Calculated properties

- Ba3P2S8 (R-3m): r2SCAN+rVV10 energy offset between the first and second valence bands 0.00 eV
- TeO2 (No. 43): DFT (r2SCAN) energy offset between the first and second valence bands 0.00 eV